TaNb6MoC4 (P3m1) was studied in HSE06, where its density of states within about 0.4 eV of the Fermi energy equals 0.285 states/eV per atom.